{"compound": "PPd2SiSr", "space_group": "No. 107", "system": "in the SrPd2GeP lattice", "method": "r2SCAN-L", "density of states within about 0.2 eV of the Fermi level [states/eV per atom]": 0.457}